Within PBEsol, TiHfCN in P3m1 is found to have a formation energy per atom of -0.87 eV atom⁻¹.